Q: What does HSE06 hybrid DFT give for Na₃Ce₃GeS₈ [R3̄m, rhombohedral]?
A: The largest unsigned sphere-projected magnetic moment among cerium sites is 0.76 μB.

Q: What does r2SCAN meta-GGA give for Sc₅Co₂Zn [I4/mcm, tetragonal]?
A: The average Co spin magnetic moment within the atomic sphere is 0.64 μB.

Task: estimate the r2SCAN+rVV10 result for BiInS₂ [R3̄m, rhombohedral].
Answer: Pugh's ratio B/G 3.51, longitudinal sound velocity 3.82 km s⁻¹, shear wave velocity 1.74 km s⁻¹, mean sound velocity v_m 1.96 km s⁻¹, Debye temperature θ_D 199 K and minimum lattice thermal conductivity 0.47 W/m-K

Task: estimate the r2SCAN meta-GGA result for FeRh₄PdGa₂ [P4/mmm, tetragonal].
Answer: Drude plasma frequency 4.36 eV, rms Fermi velocity ⟨v_F²⟩^(1/2) 5.16 ×10⁵ m/s, resistivity–mean free path product (ρλ) 16.7 ×10⁻¹⁶ Ω m², minimum plasma frequency 4.12 eV, ω_p,max 4.47 eV and product of resistivity and electron mean free path along the most favourable axis 15.1 ×10⁻¹⁶ Ω m²

Q: What does r2SCAN+rVV10 give for RbFeSeS [C2/m, monoclinic]?
A: The electron effective mass along the b axis is 3.3 m_0, the c-axis electron effective mass is 18 m_0 and the effective electron mass along a* is 29 m_0.

Task: estimate the r2SCAN meta-GGA result for TiNbCr₄ [F4̄3m, cubic].
Answer: shear elastic modulus 81.7 GPa, elastic modulus (E) 219 GPa, negative ratio of transverse to axial strain 0.34, D_calc 7.15 g/cm3, bulk modulus −V(∂P/∂V) 228 GPa and universal anisotropy 0.08

Task: estimate the r2SCAN meta-GGA result for Zn6InGa2 [P4/mmm].
Answer: Ga 4s electron count per atom (filled states) 1.4, barycentre of the filled part of the Ga 4s band referenced to the Fermi energy -6.31 eV, Ga 4p electron count per atom (filled states) 2.7 and barycentre of the filled part of the Ga 4p band referenced to the Fermi energy -3.69 eV

Q: What does r2SCAN meta-GGA give for Ag₉Zn₂In [P4/mmm, tetragonal]?
A: The real part of the dielectric constant at a wavelength of 633 nm is -19 and the dielectric loss factor ε″ at 633 nm wavelength is 8.6.

Task: estimate the r2SCAN meta-GGA result for V5Mo4Zn [P4/mmm].
Answer: electronic density of states at the Fermi level N(E_F) 0.68 per eV per atom

Task: estimate the r2SCAN+U result for Cs₂KMn₃F₁₂ [C2/c, monoclinic].
Answer: main component V_zz of the EFG tensor at Cs 4.88 ×10²¹ V/m², η of the EFG at Cs 0.58, unsigned quadrupole coupling constant (QCC) of Cs 0.405 MHz, highest Cs NQR frequency 0.084 MHz, main component V_zz of the EFG tensor at K 1.31 ×10²¹ V/m² and η of the EFG at K 0.56

Task: estimate the r2SCAN meta-GGA result for double perovskite Nd₂MgIrO₆.
Answer: Pugh's ratio B/G 2.58, longitudinal sound velocity 5.65 km s⁻¹, shear wave velocity 2.86 km s⁻¹, mean sound velocity v_m 3.20 km s⁻¹, Debye temperature θ_D 415 K and minimum lattice thermal conductivity 1.2 W/m-K

Q: What does r2SCAN+U give for FeSb3(PO4)6 [R3]?
A: The 15 component of the elastic stiffness tensor in Voigt notation is 3.2 GPa.

Q: What does r2SCAN+rVV10 give for C₄H₁₀N₁₆O₈ [P1̄, triclinic]?
A: The bulk modulus is 23 GPa.

Q: What does r2SCAN meta-GGA give for LaIrPd [Imma]?
A: The La 5d electron count per atom (filled states) is 2.2, the barycentre of the filled part of the La 5d band referenced to the Fermi energy is -3.02 eV, the La 4f electron count per atom (filled states) is 0.2, the barycentre of the filled part of the La 4f band referenced to the Fermi energy is -2.21 eV, the Ir 5d electron count per atom (filled states) is 8.0 and the barycentre of the filled part of the Ir 5d band referenced to the Fermi energy is -2.58 eV.

Task: estimate the r2SCAN+rVV10 result for La6Ge2Sb3Te [C2/m].
Answer: main component V_zz of the EFG tensor at Ge 1.46 ×10²¹ V/m², η of the EFG at Ge 0.99, unsigned quadrupole coupling constant (QCC) of Ge 6.91 MHz, highest Ge NQR frequency 1.05 MHz, main component V_zz of the EFG tensor at Te -1.29 ×10²¹ V/m² and η of the EFG at Te 0.69

Q: What does r2SCAN+rVV10 give for Rb₃La₂BiSe₆ [C2/m, monoclinic]?
A: The main component V_zz of the EFG tensor at La is 4.52 ×10²¹ V/m², the η of the EFG at La is 0.00, the unsigned quadrupole coupling constant (QCC) of La is 22.5 MHz, the highest La NQR frequency is 4.83 MHz, the main component V_zz of the EFG tensor at Bi is -6.53 ×10²¹ V/m² and the η of the EFG at Bi is 0.01.

Task: estimate the r2SCAN meta-GGA result for Ca₂Au₃In₄ [Pnma, orthorhombic].
Answer: hyperbolic bandwidth 0.00 eV and absorptive part ε_2 of the interband dielectric function averaged from 800 to 2500 nm 46

Task: estimate the r2SCAN meta-GGA result for Ba3NF3 [P21/m].
Answer: mean Bader charge on barium atoms 1.50 e, mean Bader charge on nitrogen atoms -1.87 e and mean Bader charge on fluorine atoms -0.87 e

Q: What does r2SCAN meta-GGA give for Ca₃MgSi₂O₈ (tricalcium magnesium disilicate) [C2/c, monoclinic]?
A: The mean Bader charge on calcium atoms is 1.62 e, the mean Bader charge on magnesium atoms is 1.77 e, the mean Bader charge on silicon atoms is 3.30 e and the mean Bader charge on oxygen atoms is -1.65 e.

Task: estimate the r2SCAN meta-GGA result for V3W2Si3 [Ibam].
Answer: real part of the dielectric constant at a wavelength of 633 nm 1.7 and dielectric loss factor ε″ at 633 nm wavelength 26

Q: What does r2SCAN+rVV10 give for BaTeSe₂ [P2/m, monoclinic]?
A: The Se 4p electron count per atom (filled states) is 4.8 and the DOS-weighted average of E − E_VBM over occupied Se 4p states is -2.68 eV.

Task: estimate the r2SCAN+rVV10 result for Cs3Bi2I6Cl3 [P-3m1].
Answer: distance to the convex hull 14 meV/atom, atomisation energy per atom 2.76 eV per atom, D_calc 4.80 g/cm3 and formation energy per atom including spin-orbit coupling -1.275 eV per atom

Task: estimate the r2SCAN meta-GGA result for Ca₇Ni₄Sn₁₃ [P4/m, tetragonal].
Answer: real part of the dielectric constant at a wavelength of 633 nm -0.16 and dielectric loss factor ε″ at 633 nm wavelength 21

Task: estimate the r2SCAN meta-GGA result for La₃RhSn [Amm2, orthorhombic].
Answer: main component V_zz of the EFG tensor at Rh 18.8 ×10²¹ V/m², η of the EFG at Rh 0.54, main component V_zz of the EFG tensor at Sn -2.63 ×10²¹ V/m² and η of the EFG at Sn 0.58